When Ca<sub>2</sub>ZnSn (Amm2) is calculated with LDA (remark: doubtful: it relaxed to a cell whose proportions differ from the given one's by over 8%), the lowest optical phonon at the zone centre (negative if imaginary) is 89.44 cm⁻¹.